DFT results

Q: What does rev-vdW-DF2 give for Hf4C3N (Pm-3m)?
A: The computed bandgap is 0.00 eV.